First-principles data

KNa2AuO2 [Imm2]
functional: PBE
density: 4.109 g/cc
nearest-neighbor distance averaged over all atoms: 2.261 Å
lattice parameter along the a axis: 3.913 Å
unit-cell parameter b: 4.496 Å
lattice parameter c: 14.43 Å
avg. 1NN shell distance (Na site): 2.406 Å

ordered Hf0.5Ti0.5N [Pmmn, #59]
functional: PBE
density: 9.877 g/cc
nearest-neighbor distance averaged over all atoms: 2.186 Å
lattice parameter along the a axis: 3.062 Å
unit-cell parameter b: 5.304 Å
lattice parameter c: 5.267 Å
mean distance between the titanium site and the 6 closest atoms: 2.180 Å

AlInAsP [R3m, #160]
functional: PBEsol
density: 4.277 g/cc
nearest-neighbor distance averaged over all atoms: 2.471 Å
lattice parameter along the a axis: 4.074 Å
lattice parameter c: 20.07 Å
mean distance between the phosphorus site and the 4 closest atoms: 2.473 Å

Zn3Pb3TeS2Se3 [P31m, #157]
functional: PBE
density: 5.708 g/cc
nearest-neighbor distance averaged over all atoms: 2.563 Å
lattice parameter along the a axis: 7.161 Å
lattice parameter c: 8.165 Å
mean distance between the lead site and the 4 closest atoms: 2.983 Å

SnSi2 [P3m1, #156]
functional: PBEsol
density: 3.954 g/cc
nearest-neighbor distance averaged over all atoms: 2.469 Å
lattice parameter along the a axis: 4.086 Å
lattice parameter c: 20.32 Å
mean distance between the tin site and the 4 closest atoms: 2.558 Å

VNbTiN3 [P-6m2, #187], P-6m2 ordering, 14% unlike pairs
functional: PBE
density: 6.593 g/cc
nearest-neighbor distance averaged over all atoms: 2.134 Å
lattice parameter along the a axis: 2.875 Å
lattice parameter c: 16.45 Å

Ga4PN3 [P-43m, #215]
functional: PBE
density: 5.289 g/cc
nearest-neighbor distance averaged over all atoms: 2.056 Å
lattice parameter along the a axis: 4.798 Å
mean distance between the phosphorus site and the 4 closest atoms: 2.236 Å

NiPd [R-3m, #166]
functional: PBEsol
density: 10.76 g/cc
nearest-neighbor distance averaged over all atoms: 2.589 Å
lattice parameter along the a axis: 2.656 Å
lattice parameter c: 12.51 Å
minimum pair distance r_min around Pd sites: 2.589 Å

TiCdSb2 [P3m1, #156]
functional: PBE
density: 5.864 g/cc
nearest-neighbor distance averaged over all atoms: 2.801 Å
lattice parameter along the a axis: 4.596 Å
lattice parameter c: 6.251 Å
mean distance between the titanium site and the 4 closest atoms: 2.821 Å

GaSb3Te6 [Cm]
functional: PBE+D3(BJ)
density: 6.540 g/cc
nearest-neighbor distance averaged over all atoms: 2.905 Å
lattice parameter along the a axis: 7.306 Å
unit-cell parameter b: 4.244 Å
lattice parameter c: 19.70 Å
β angle of the conventional unit cell: 93.84 deg

cubic zinc telluride
functional: PBE
density: 5.423 g/cc
nearest-neighbor distance averaged over all atoms: 2.677 Å
lattice parameter along the a axis: 6.183 Å
mean distance between the tellurium site and the 4 closest atoms: 2.677 Å
experiment: density = 5.636 g/cm³ (300 K), a = 6.1 Å (300 K)

hexagonal nickel(II) telluride
functional: PBE
density: 8.317 g/cc
nearest-neighbor distance averaged over all atoms: 2.660 Å
lattice parameter along the a axis: 4.030 Å
lattice parameter c: 5.290 Å
mean distance between the nickel site and the 8 closest atoms: 2.668 Å
experiment: density = 8.37 g/cm³ (NiAs type, powder, X-ray density), a = 3.95, c = 5.36 Å (NiAs type)